Task: estimate the HSE06 result for the B vacancy paired with H at an interstitial site (V_B–Hᵢ) in h-boron nitride (at the measured lattice, charge -1, spin 1/2, about C2v symmetry).
Answer: sum of B atomic spin populations 0.02 electrons, sum of H atomic spin populations 0.02 electrons and sum of N atomic spin populations 0.96 electrons